rev-vdW-DF2 predicts that anti-NiAs-type NbN has a DOS within ~0.2 eV of EF of 0.205 states/eV per atom and an average Fermi velocity of 4.486 10⁵ m/s. LDA gives the (0001) surface of hcp Fe (space group P63/mmc) (9.5 Å film) (remark: doubtful) a DOS within ~0.2 eV of EF of 1.597 states/eV per atom. PBEsol gives the (010) facet of Ge1 Mo1 Si3 W1 (space group Amm2) (6.8 Å film) a DOS within ~0.2 eV of EF of 0.661 states/eV per atom. PBEsol predicts that WMo (space group P21/m) has a DOS within ~0.2 eV of EF of 0.516 states/eV per atom and an average Fermi velocity of 7.386 10⁵ m/s. PBE predicts that C40 VSi₂ has a DOS within ~0.2 eV of EF of 0.576 states/eV per atom. MS2 gives Pd1 Si2 Ti1 (space group Pmc2₁) a DOS within ~0.2 eV of EF of 0.381 states/eV per atom. revPBE gives the (111) facet of fcc Ti (19.0 Å film) a DOS within ~0.2 eV of EF of 1.822 states/eV per atom. PBEsol predicts that C1 N1 Zr2 (space group R3̄m) has a DOS within ~0.2 eV of EF of 0.251 states/eV per atom and an average Fermi velocity of 8.159 10⁵ m/s.